rhombohedral AgYTe₂ in #160; HSE06 hybrid DFT; E_f: -0.9 eV/atom
orthorhombic Hg₄BeS₄Te in #44; HSE06 hybrid DFT; E_f: -0.3 eV/atom
Pd2CuZn5 in I4/mmm; MACE-MPA-0 (machine-learned potential); elastic constant C44: 65.42 GPa; polycrystalline Poisson's ratio ν (Hill average): 0.344; v_L (polycrystal): 4.328 km s⁻¹; transverse wave speed c_T in a polycrystalline solid: 2.111 km s⁻¹; Debye temperature from elastic constants: 292.5 K
Ir2NiAg2 in R-3m; r2SCAN meta-GGA; frequency of the lowest Γ-point optical mode (negative values denote imaginary frequencies): 49.24 cm⁻¹
monoclinic ordered Zr₀.₅Ti₀.₅Se₂ in #10, (100) biaxial strain, ε = -1.5%; HSE06+D3(BJ); DOS near E_F (about ±0.2 eV): 0.072 states/eV per atom; strain energy per atom: 4.992 meV/atom; average in-plane stress (tensile positive): -2.359 GPa
cubic ScAu₂Zn in #225; HSE06 hybrid DFT; E_f: -0.6 eV/atom
tetragonal Na₂HgSe₂ in #139, (001) biaxial strain, ε = -1.6%; MN15; calculated minimum vertical band gap: 3.572 eV
tetragonal carborundum in #136, (001) biaxial strain, ε = -1.6%; EDIP (force field); strain energy per atom: 6.382 meV/atom; average in-plane stress (tensile positive): -5.512 GPa